We ran DFT (LDA) on half-Heusler TaFeSb in F-43m (-3% strain applied along the [110] axis) (remark: doubtful) and found that its electron effective mass m* is 0.33 m0.